crystal & case & method & remark & result \\
\hline
single Cr adatom at a densely packed step edge of Ir(100) & - & transition-state theory on PBEsol with r2SCAN+rVV10's prefactor & the same calculation in r2SCAN+rVV10 missed its lab check on barriers; the prefactor is assumed, and may be tenfold off & interlayer mass-transport rate per path, exchange mechanism, downward, at 25 °C 2e-09 s⁻¹; interlayer mass-transport rate per path, exchange mechanism, downward, at 100 °C 3.8e-05 s⁻¹; interlayer mass-transport rate per path, exchange mechanism, downward, at 250 °C 3.0 s⁻¹; interlayer mass-transport rate per path, exchange mechanism, downward, at 400 °C 1500 s⁻¹ \\
In/Y co-substituted AlN in the layered hexagonal phase, kept flat, with cation-site fractions of 12.5% and 12.5%, respectively & stress-free, one quasi-random Al36In6Y6N48 cell & HSE06 on r2SCAN+rVV10 geometries & not checked against measurements & valence band offset relative to the wurtzite phase (anion-aligned) 0.98 eV; E_CBM − E_CBM(wurtzite), aligned at the anions 0.20 eV \\
the reaction CH3CH2I* → C2H5* + I* on Mo(110) precovered with 5.3 I per nm² & 1.12 nm² cell & r2SCAN+rVV10//rev-vdW-DF2 & the same calculation in rev-vdW-DF2 missed its lab check on clean surfaces' barriers; the layer rearranges into a higher form than its reference, and a lower one may exist & reverse activation barrier from the separately adsorbed products 1.86 eV \\
melt-quenched amorphous InGaZnO4 (quench rate 3 K/ps) & nearest metal to an H on metal at interstitial H (charge -1) & HSE06 ΔSCF on r2SCAN geometries & not checked against measurements; a learned potential made the glass; without the cell's charged background, about 0.2 eV higher per unit of positive charge; some sites include a lasting rearrangement of the glass; most sites probably have a lower form & Ga 2p BE shift vs. the defect-free film's Ga mean (average of 7 Ga sites) -0.25 eV; min. ΔBE(Ga 2p) (7 Ga sites, vs. mean Ga BE of the defect-free film) -0.44 eV; highest Ga 2p core-level shift among 7 Ga sites, relative to the mean Ga 2p binding energy of the defect-free film -0.12 eV; Zn 2p BE shift vs. the defect-free film's Zn mean (average of 16 Zn sites) -0.05 eV; min. ΔBE(Zn 2p) (16 Zn sites, vs. mean Zn BE of the defect-free film) -0.60 eV; highest Zn 2p core-level shift among 16 Zn sites, relative to the mean Zn 2p binding energy of the defect-free film 0.32 eV \\
vanadium on Mo's site in free-standing monolayer MoSi2N4 & - & HSE06 & such sites, shapes and spins missed their lab check & total magnetic moment (spin only) in charge state +1 0.0 Bohr magnetons; separation between the V atom and its closest neighbour, N, for q = +1 2.02 Å; total magnetic moment (spin only) in charge state 0 1 Bohr magnetons; separation between the V atom and its closest neighbour, N, for q = 0 2.04 Å; Bader (QTAIM) charge of the V atom, q = 0 1.76 e; total magnetic moment (spin only) in charge state -1 0.0 Bohr magnetons \\
hydroxyl-terminated bixbyite In2O3(111) with 3.4 bridging OH groups per square nanometer & O atom (in HOZn; bonded to H and Zn; accepting an H bond from O) of the adsorbed product of the step O-ZnEt* + H2O → O-Zn(OH)* + C2H6 (earlier: ZnEt2 binds at O-H and loses Et as C2H6), coverage 0.56 per nm² & r2SCAN ΔSCF on r2SCAN+rVV10 geometries & its lab check passed, but had no case like this; the product may have lower forms & O 1s binding energy (referenced to the vacuum level of the adsorbate-free surface, calibrated to one measured line) 536.17 eV; binding energy offset of the oxygen 1s photoemission peak from the substrate's own peak 2.30 eV; initial-state contribution to the substrate-referenced oxygen 1s binding-energy shift 0.52 eV; O 1s XPS shift due to final-state effects, measured from the substrate's own peak 1.78 eV \\
gaseous Ta(CH3O)3(NH2)2 & - & ωB97X-D3(BJ) & - & μ_tot 1.67 D \\
pristine C54 TiSi2(001) & surface Ti atom (bonded to 8 Si, and to N of the adsorbate; 0.1 Å above the adsorbate-free surface's top heavy atom; one of 2 alike) beside intact adsorbed Ti(NMe2)4, coverage 0.64 per nm² & PBEsol ΔSCF on r2SCAN+rVV10 geometries & its lab check passed, but had no case like this; the thin slab distorts; the surface is metastable, as it has a lower form; partly dissociated, with a bond stretched by over 18% & binding energy offset of the titanium 2p3/2 photoemission peak from the substrate's own peak 0.76 eV \\
ferroelectric orthorhombic hafnium oxide & C at the O position, on the O site with 4 Hf neighbours at a mean 2.18 Å, net spin 0 μB at charge +2 and 1 μB at charge +1, in a metastable form at charge +2 & HSE06 + one-dimensional multiphonon theory & such values missed their lab check badly, and real capture can be far faster & direct non-radiative multiphonon capture cross-section for holes at room temperature, defect initially in charge state +1 1.4e-21 cm²; direct non-radiative multiphonon capture cross-section for holes at 150 K, defect initially in charge state +1 5.1e-23 cm²; direct non-radiative multiphonon capture cross-section for holes at 450 K, defect initially in charge state +1 1.5e-20 cm²; direct multiphonon hole capture coefficient at room temperature for the defect in charge state +1 9e-15 cm³/s; thermal activation energy of σ_p near 300 K, hole capture by the defect in charge state +1 0.14 eV \\
zinc–oxygen bond breaking in Zn(OH)(H2O)2–OZn(OH)(H2O)2 on reaction with HCl in water (cluster model of an oxide of indium, gallium, zinc or tin, for example IGZO or ITO) & 3 further explicit waters, etchant at 1 mol/L, its parts already together, a path on which the metal first binds the new group & B3LYP-D4/C-PCM & this method missed its lab check; the metal has fewer neighbors than in many solids, so may react far more easily than its film; the metal may hold too few waters; ωB97M-V's barriers on metals are below measured ones; forms with a further bridge, which can be much lower, were left out & increase in Gibbs energy at 25 °C across the pair of points setting the barrier in ωB97M-V 42.5 kJ mol⁻¹ \\
NH2 adsorbed on Ru(0001) precovered with 3.9 C2H5 per nm² & 1.02 nm² cell & rev-vdW-DF2 & this method missed its lab check on clean surfaces & formation energy referenced to gas-phase NH3 and H2 -0.51 eV; ΔE_ads relative to the clean surface (positive = weaker adsorption) 0.23 eV \\
A-lanthanum oxide & N at the O position adjacent to Hf at the La position, charge +1, spin 1/2, on the O site with 6 La at a mean 2.73 Å, about C1 symmetry, nucleus: O with 1 Hf at 2.12 Å and 3 La at 2.47 to 2.58 Å, 2.63 Å from the atom with the most spin & PBEsol on HSE06 geometries & this charge is never the stable one & ¹⁷O isotropic hyperfine coupling constant -18.2 MHz; anisotropic ¹⁷O hyperfine coupling constant b (A∥ = a + 2b) -16.9 MHz; ¹⁷O quadrupolar coupling constant C_Q -1.56 MHz; atomic spin population (Voronoi partitioning) 0.110 electrons \\
the intermediate in the aqueous cleavage of the Zn-S bond of Zn(OH)(H2O)2-SH (a cluster model of ZnS) by H3PO4 & 3 further explicit waters, etchant at 1 mol/L, a path on which the metal first binds the new group; at this point: with the bond whole and a new group other than water on the metal & B3LYP-D4/C-PCM & - & r(Zn–S_leaving) 2.284 Å \\
H-terminated Ge(001)-(2×1) except at the reaction site & reaction SiF4(g) → SiF3* + F* (dissociative adsorption) at the two atoms of one dimer (bare Ge and bare Ge), 2.56 nm² cell & r2SCAN+rVV10 & - & R(Si-Ge) in the transition-state geometry, new bond 2.58 Å; R(F-Ge) in the transition-state geometry, new bond 2.12 Å; TS bond length of the Si–F bond that is cleaved 1.76 Å; ν_i(TS), lower bound 98 cm^-1 \\
β-gallium oxide & Ga vacancy adjacent to Sn at the Ga position, charge -1, spin 1/2, on the Ga site with 4 O at a mean 1.84 Å and the Ga site with 4 O at a mean 1.84 Å, about Cs symmetry, nucleus: Sn with 6 O at 2.02 to 2.06 Å, part of the defect, 3.71 Å from the atom with the most spin & HSE06 & this charge is never the stable one & atomic spin population (Voronoi partitioning) 0.000 electrons \\
the reaction Cu(hfac)2(g) + 4 Al(CH3)2Cl(g) → CuAl(s) + 2 Al(hfac)Cl2(g) + Al(CH3)3(g) + 5 CH3(g) & hfac: hexafluoroacetylacetonate & r2SCAN+rVV10//rev-vdW-DF2 & this method missed its lab check, putting depositions too far uphill & electronic energy change of the reaction, ΔE 3.36 eV; reaction free energy at 200 °C with each gas at 1 bar 1.33 eV; reaction free energy at 300 °C with each gas at 1 bar 0.99 eV; reaction free energy at 400 °C with each gas at 1 bar 0.65 eV \\
amorphous In-Ga-Zn oxide (In:Ga:Zn = 2:3:1) & Zn atom (bonded to 5 O at 1.95 to 2.42 Å), defect-free, quenched sample 7 & HSE06 on r2SCAN geometries & such values missed their lab check; a learned potential made the glass & nuclear quadrupole coupling constant C_Q of ⁶⁷Zn -21.6 MHz \\
amorphous ternary oxide containing indium and zinc in a mole ratio of 2 to 1 & O atom (bonded to 3 In and 1 Zn; 2.90 Å from the defect) at an O vacancy (charge 0; the missing O was bonded to 3 In; nearest metals In at 1.7 Å, In at 2.1 Å, In at 3.4 Å, In at 3.6 Å and In at 3.8 Å) & r2SCAN & not checked against measurements; a learned potential made the glass; it may ionize in a larger cell; with the core hole its sign may differ & initial-state oxygen 1s core-electron binding energy minus its mean value in the film without defects -0.16 eV; initial-state O 1s core-level shift (CLS) from the same atom's binding energy in the pristine structure 0.04 eV \\
m-zirconia & Nb at the Zr position adjacent to F at the O position, in its lowest form at each charge & HSE06 & the supercell may bias an open shell's anisotropy; not checked against measurements & formation energy sensitivity to equibiaxial tensile strain in the (001) plane for the defect with charge 0, ∂E_form/∂ε 2 meV/%; strain coefficient of the formation energy for uniaxial stress along [100], tension positive, charge state q = 0 -17 meV/% \\
hydroxylated anatase TiO2(001), with 4.7 terminal OH per nm² & surface O atom (bonded to Ti; accepting an H bond from N, accepting an H bond from O; 0.2 Å below the adsorbate-free surface's top heavy atom) beside reacted NEt3 (turned into C6H16N (with H from the slab, with no bond to the surface)), coverage 0.78 per nm² & HSE06 ΔSCF on r2SCAN+rVV10 geometries & the real surface's full reconstruction is left out; other products may be lower & O 1s binding energy (referenced to the vacuum level of the adsorbate-free surface, calibrated to one measured line) 535.23 eV; binding energy offset of the oxygen 1s photoemission peak from the substrate's own peak -0.52 eV \\
SiH3Cl* → SiH2Cl* + H* on Si-terminated NiSi2(111) with 15.6 Si/nm² preadsorbed & 1.15 nm² cell & harmonic transition-state theory on RPBE//rev-vdW-DF2 & - & log10 of the reaction probability per gas-surface collision at 300 °C -12.3 \\
single Co impurity atom in H-free SiOC glass with 9% C & charge +1, mean over cells & DD-PBE0 on r2SCAN geometries & not checked against measurements; the glass is a bond-switching model & barrier to diffuse 10 Å from its lowest-energy site 0.90 eV \\
polar orthorhombic (Pca21) HfO2 with Al on 12.5% of the cation sites and Mo on 6.25% of the cation sites & stress-free, one quasi-random Hf26Al4Mo2O64 cell & LDA & - & mean static relative permittivity at constant strain 23.9; static dielectric constant along the long a axis at fixed strain 19.3; strain-clamped static dielectric constant ε_bb 27.1; static relative permittivity ε_r along the polar c-axis at constant strain 25.3 \\
low quartz (silica) & Cd at the Si position, charge +1, spin 3/2, about C1 symmetry, nucleus: Si with 4 O at 1.60 to 1.67 Å, 1.67 Å from the atom with the most spin & DD-PBE0 on HSE06 geometries & a lower, rearranged state exists & atomic spin population (Voronoi partitioning) 0.003 electrons \\